DFT results

[DFT-HSE06] PaYO4 in P4/mmm, temperature: 300: κph at room temperature along the most thermally conductive direction, from the BTE at the HSE06 level = 11.73 W/(m·K), average isotopically pure lattice thermal conductivity at room temperature (BTE, HSE06) = 10.93 W/(m·K), HSE06-BTE ratio of four-phonon to total scattering for heat-conducting modes at room temperature = 4.0 %, Λ50 at room temperature (phonon BTE, HSE06) = 10.4 nm, κL along a at room temperature (HSE06, BTE) = 11.73 W/(m·K), HSE06-BTE κl ∥ b at room temperature = 11.73 W/(m·K)